First-principles data

intermetallic V₃W₂ [R3̄m, rhombohedral]
functional: SevenNet-l3i5 (machine-learned potential)
energy of formation: -0.1 eV/atom

VZrPtS6 [P3m1]
functional: PET-OMat-S (machine-learned potential)
remark: doubtful: it includes the strain energy of another functional's geometry
energy of formation: -0.9 eV/atom

SiSeS [P4/mbm]
functional: DFT (PBEsol)
energy of formation: 0.1 eV/atom

Co₃GeO₄ [I4̄2m, tetragonal]
functional: DFT-LDA
remark: doubtful: it includes the strain energy of another functional's geometry
energy of formation: -0.8 eV/atom

intermetallic Cu₃HgZn [C2/c, monoclinic]
functional: r2SCAN meta-GGA
energy of formation: 0.1 eV/atom

Ca₂Cu₃AlGe₄ (calcium copper aluminum germanide) [P4̄m2, tetragonal]
functional: r2SCAN meta-GGA
energy of formation: -0.4 eV/atom

PbCdTeSe [P4/mmm, tetragonal]
functional: DFT (PBEsol)
energy of formation: -0.3 eV/atom

Li₃SbS₄ [I4/mmm, tetragonal]
functional: mBEEF
energy of formation: -0.8 eV/atom

Pd3Sn [P63/mmc]
functional: DFT (PBEsol)
energy of formation: -0.5 eV/atom

intermetallic TaWNiAl₅ [Pmm2, orthorhombic]
functional: optPBE-vdW
energy of formation: -0.2 eV/atom

Ti7Bi [I4/mmm]
functional: MACE-MPA-0 (machine-learned potential)
energy of formation: 0.0 eV/atom

SbScO₃ [R3m, rhombohedral]
functional: vdW-DF-cx
remark: doubtful: it includes the strain energy of another functional's geometry
energy of formation: -2.6 eV/atom

NiCdF₆ (nickel cadmium fluoride) [R3̄, rhombohedral]
functional: rMS-RPBEl
remark: doubtful: it includes the strain energy of another functional's geometry
energy of formation: -1.6 eV/atom

Hf₄BP₃ [Pm3̄m, cubic]
functional: vdW-DF3-opt1
energy of formation: -1.1 eV/atom

intermetallic CeNiAlSn₃ [Cmcm, orthorhombic]
functional: DFT (PBEsol)
energy of formation: -0.4 eV/atom

intermetallic MgCrRh₄Ga₂ [P4/mmm, tetragonal]
functional: MS-PBEl
remark: doubtful: it includes the strain energy of another functional's geometry
energy of formation: -0.6 eV/atom